Calculated properties

CaCuP$_{2}$ [Cmcm, #63] | r2SCAN meta-GGA | shear modulus: 32.6 GPa | Young's modulus: 86.9 GPa | Poisson ratio: 0.33 | density: 3.96 g/cm³ | hydrostatic bulk modulus: 85.4 GPa | universal anisotropy index: 1.9